DFT results

We ran r²SCAN+U on B₇INO₁₂V₃ in I-4c2, No. 120 and found that its volume is 9.4 Å³ per atom.
When B₆INO₁₂SiV₃ in I-4c2, No. 120 is calculated with r²SCAN+U, the bulk modulus is 162 GPa.